DFT results

| Formula | Space group | System | Functional | Elastic strain energy [meV per atom] | avg. in-plane stress (+ = tension) [GPa] |
|---|---|---|---|---|---|
| Mg3CdO4 | Pm-3m, no. 221 | +2% isotropic strain within the (001) plane | PET-OMat-S (machine-learned potential) | 6.056 | 4.209 |